Simulation summary

Al$_6$C$_3$N$_2$ in R$\bar{3}$m | r2SCAN | calculated smallest valence-to-conduction band separation at the same k-point 1.99 eV
Co2AlO4 in Imma | r²SCAN+U | calculated smallest valence-to-conduction band separation at the same k-point 2.31 eV